Calculated properties

When VWMo6 (space group Cmmm) is calculated with r²SCAN, the resistivity times mean free path along worst axis is 8.04 ×10⁻¹⁶ Ω m².
When BaSbAs (space group Amm2) is calculated with r2SCAN+rVV10, the states at Fermi level with spin-orbit coupling is 0.28 per eV per atom.